Task: estimate the optB88-vdW result for Ru<sub>2</sub>B<sub>3</sub> (ruthenium boride) (space group P6<sub>3</sub>/mmc, No. 194).
Answer: density of states within about 0.4 eV of the Fermi level 0.219 states/eV per atom

Q: What does hybrid DFT (HSE06) give for the (11-20) surface of 1T-PdSe2 (space group P-3m1) (3.8 Å film)?
A: The density of states within about 0.2 eV of the Fermi level is 0.246 states/eV per atom.